According to DD-RSH-CAM, a Co dopant on a Ge site in rhombohedral GeTe (remark: this method missed its lab check) has an only stable charge of 0.00 e.